{"formula": "amorphous Al2O3 film surface with an areal OH density of 7.2/nm²", "case": "inhibitor layer of (dimethylamino)dimethyl(3,3,3-trifluoropropyl)silane (bound by SiMe2(C2H4CF3)(NMe2) + H* → SiC5H10F3* + C2H7N), slab cell with a surface area of 1.11 nm²", "xc": "optB88-vdW//r2SCAN+rVV10", "remark": "r2SCAN+rVV10 missed its lab check on layers' densities and losses; one patch of a glass that a learned potential made; the slab has a lower form", "reaction energy per added molecule (from 0 to 0.9 per nm²) [eV]": -1.33, "reaction energy per added molecule (from 0.9 to 1.8 per nm²) [eV]": -1.52, "reaction energy per added molecule (from 1.8 to 2.7 per nm²) [eV]": -0.89}
{"formula": "pristine (0001) facet of Ru", "case": "ordered monolayer of the alcohol C4H10O (R-OH → RO* + ½ H2, R = butyl)", "xc": "rev-vdW-DF2", "remark": "not checked against measurements; a small difference, which magnifies errors", "reaction energy per added molecule (on going from 3.97 to 4.54 per nm², negative if favourable) [eV]": -0.8, "reaction energy per added molecule (on going from 4.54 to 5.29 per nm², negative if favourable) [eV]": -0.9}
{"formula": "amorphous SiO2 film surface with an areal OH density of 4.1/nm²", "case": "inhibitor layer of HCOOH (bound by HCOOH + OH* → CHO2* + H2O), slab cell with a surface area of 1.45 nm²", "xc": "ωB97M-V//r2SCAN+rVV10", "remark": "r2SCAN+rVV10 missed its lab check on layers' densities and losses; one patch of a glass that a learned potential made; the full layer is unfavourable at 200 °C and 100 Pa; the slab has a lower form", "reaction energy per added molecule (from 3.4 to 4.1 per nm²) [eV]": 0.39}
{"formula": "amorphous HfO2 film surface with an areal OH density of 6.7/nm²", "case": "inhibitor layer of 1,2-ethanedithiol (bound by ethanedithiol + OH* → C2H5S2* + H2O), slab cell with a surface area of 1.19 nm²", "xc": "ωB97M-V//r2SCAN+rVV10", "remark": "r2SCAN+rVV10 missed its lab check on layers' densities and losses; one patch of a glass that a learned potential made; the full layer is unfavourable at 200 °C and 100 Pa", "reaction energy per added molecule (from 2.5 to 3.3 per nm²) [eV]": 0.21, "reaction energy per added molecule (from 3.3 to 4.2 per nm²) [eV]": 0.79}
{"formula": "bare TiN(100)", "case": "ordered monolayer of the phosphonic acid C10H6F17O3P (R-PO(OH)2 → RPO3H* + ½ H2, R = 1H,1H,2H,2H-perfluorodecyl)", "xc": "rev-vdW-DF2", "remark": "not checked against measurements; a small difference, which magnifies errors", "reaction energy per added molecule (on going from 2.80 to 3.20 per nm², negative if favourable) [eV]": -5.9, "reaction energy per added molecule (on going from 3.20 to 3.74 per nm², negative if favourable) [eV]": -3.0}
{"formula": "clean (111) surface of copper", "case": "inhibitor layer of methanethiol (bound by MeSH → CH3S* + ½ H2), slab cell with a surface area of 1.48 nm²", "xc": "RPBE//r2SCAN+rVV10", "remark": "r2SCAN+rVV10 missed its lab check on layers' densities and losses", "reaction energy per added molecule (from 0 to 0.7 per nm²) [eV]": -0.29, "reaction energy per added molecule (from 0.7 to 1.3 per nm²) [eV]": -0.28, "reaction energy per added molecule (from 1.3 to 2 per nm²) [eV]": -0.32, "reaction energy per added molecule (from 2 to 2.7 per nm²) [eV]": -0.28, "reaction energy per added molecule (from 2.7 to 3.4 per nm²) [eV]": -0.14, "reaction energy per added molecule (from 3.4 to 4 per nm²) [eV]": -0.22}
{"formula": "β-Si3N4(0001) with 6.0 OH and 6.0 NH per nm²", "case": "inhibitor layer of bis(dimethylamino)dimethylsilane (bound by SiMe2(NMe2)2 + H* → SiC4H12N* + C2H7N), 1.50 nm² cell", "xc": "r2SCAN+rVV10", "remark": "this method missed its lab check on layers' densities and losses; the slab has a lower form", "reaction energy per added molecule (from 0 to 0.7 per nm²) [eV]": -1.19, "reaction energy per added molecule (from 0.7 to 1.3 per nm²) [eV]": -1.13, "reaction energy per added molecule (from 1.3 to 2 per nm²) [eV]": -1.16, "reaction energy per added molecule (from 2 to 2.7 per nm²) [eV]": 0.19}
{"formula": "pristine (110) facet of Ta", "case": "ordered monolayer of the phosphonic acid C12H27O3P (R-PO(OH)2 → RPO3H* + ½ H2, R = dodecyl)", "xc": "r2SCAN+rVV10 on rev-vdW-DF2 geometries", "remark": "not checked against measurements; a small difference, which magnifies errors", "reaction energy per added molecule (on going from 3.72 to 4.35 per nm², negative if favourable) [eV]": -5.0, "reaction energy per added molecule (on going from 4.35 to 5.21 per nm², negative if favourable) [eV]": -3.7}
{"formula": "bare Cu2O(111)", "case": "ordered monolayer of the phosphonic acid C6H6F9O3P (R-PO(OH)2 → RPO3H* + H*, R = 1H,1H,2H,2H-perfluorohexyl, H* on a surface anion)", "xc": "r2SCAN+rVV10 on rev-vdW-DF2 geometries", "remark": "not checked against measurements; a non-stoichiometric surface may be more stable; a small difference, which magnifies errors; at one density or more, includes a rearrangement of the surface; at one density or more, a proton has passed between the heads, so the equation gives their average form", "reaction energy per added molecule (on going from 2.15 to 3.23 per nm², negative if favourable) [eV]": -2.6}
{"formula": "clean (110) surface of tungsten", "case": "inhibitor layer of (3-aminopropyl)triethoxysilane (bound by APTES → SiC7H18NO2* + C2H5O*), slab cell with a surface area of 1.48 nm²", "xc": "rev-vdW-DF2//r2SCAN+rVV10", "remark": "r2SCAN+rVV10 missed its lab check on layers' densities and losses", "reaction energy per added molecule (from 0 to 0.7 per nm²) [eV]": -3.84, "reaction energy per added molecule (from 0.7 to 1.3 per nm²) [eV]": -2.46, "reaction energy per added molecule (from 1.3 to 2 per nm²) [eV]": 1.74}
{"formula": "Si(111) surface whose outermost atoms are each bonded to one terminal H", "case": "ordered monolayer of the alkene C6H12 (Si-H* + R-CH=CH2 → Si-CH2CH2R*, R = butyl)", "xc": "BEEF-vdW on rev-vdW-DF2 geometries", "remark": "not checked against measurements; a small difference, which magnifies errors", "reaction energy per added molecule (on going from 3.13 to 3.91 per nm², negative if favourable) [eV]": -1.2, "reaction energy per added molecule (on going from 3.91 to 5.21 per nm², negative if favourable) [eV]": 0.5}
{"formula": "bare wurtzite ZnO(10-10)", "case": "ordered monolayer of the phosphonic acid C8H19O3P (R-PO(OH)2 → RPO3H* + H*, R = octyl, H* on a surface anion)", "xc": "BEEF-vdW on rev-vdW-DF2 geometries", "remark": "not checked against measurements; a small difference, which magnifies errors; at one density or more, a proton has passed between the heads, so the equation gives their average form", "reaction energy per added molecule (on going from 2.98 to 3.98 per nm², negative if favourable) [eV]": -2.0}
{"formula": "clean (110) surface of molybdenum", "case": "inhibitor layer of butanal (bound by butanal → C4H7O* + ½ H2), slab cell with a surface area of 1.54 nm²", "xc": "rev-vdW-DF2//r2SCAN+rVV10", "remark": "r2SCAN+rVV10 missed its lab check on layers' densities and losses", "reaction energy per added molecule (from 4.6 to 5.2 per nm²) [eV]": -0.76, "reaction energy per added molecule (from 5.2 to 5.9 per nm²) [eV]": -0.23, "reaction energy per added molecule (from 5.9 to 6.5 per nm²) [eV]": 0.43}
{"formula": "pristine (111) facet of Au", "case": "ordered monolayer of the carboxylic acid C5H10O2 (R-COOH → RCOO* + ½ H2, R = butyl)", "xc": "BEEF-vdW on rev-vdW-DF2 geometries", "remark": "not checked against measurements; without the herringbone reconstruction; a small difference, which magnifies errors", "reaction energy per added molecule (on going from 3.92 to 4.58 per nm², negative if favourable) [eV]": -0.2, "reaction energy per added molecule (on going from 4.58 to 5.49 per nm², negative if favourable) [eV]": 1.2}
{"formula": "amorphous MoO3 with an OH density of 4.1 nm⁻², as a model of native Mo oxide", "case": "inhibitor layer of pyridine (bound by pyridine → C5H4N* + H*), slab cell with a surface area of 1.46 nm²", "xc": "r2SCAN+rVV10", "remark": "this method missed its lab check on layers' densities and losses; its electronic state is in doubt; not fully relaxed; one more molecule would fit; one patch of a glass that a learned potential made; sensitive to the site; some protons have moved; this layer may not form", "reaction energy per added molecule (from 1.4 to 2 per nm²) [eV]": -0.87, "reaction energy per added molecule (from 2 to 2.7 per nm²) [eV]": -0.34}
{"formula": "adsorbate-free monoclinic WO3(001) surface", "case": "ordered monolayer of the sulfonic acid C8H18O3S (R-SO3H → RSO3* + H*, R = octyl, H* on a surface anion)", "xc": "r2SCAN+rVV10 on rev-vdW-DF2 geometries", "remark": "not checked against measurements; a small difference, which magnifies errors; at one density or more, protons moved, so the layer isn't quite the equation's product", "reaction energy per added molecule (on going from 1.84 to 3.69 per nm², negative if favourable) [eV]": -2.0}
{"formula": "amorphous Ta2O5 film surface with an areal OH density of 4.7/nm²", "case": "inhibitor layer of acetic acid (bound by AcOH + OH* → C2H3O2* + H2O), slab cell with a surface area of 1.27 nm²", "xc": "optB88-vdW//r2SCAN+rVV10", "remark": "r2SCAN+rVV10 missed its lab check on layers' densities and losses; one patch of a glass that a learned potential made; the slab has a lower form", "reaction energy per added molecule (from 0 to 0.8 per nm²) [eV]": -0.57, "reaction energy per added molecule (from 0.8 to 1.6 per nm²) [eV]": -0.51, "reaction energy per added molecule (from 1.6 to 2.4 per nm²) [eV]": -0.21, "reaction energy per added molecule (from 2.4 to 3.1 per nm²) [eV]": -0.15, "reaction energy per added molecule (from 3.1 to 3.9 per nm²) [eV]": -0.16}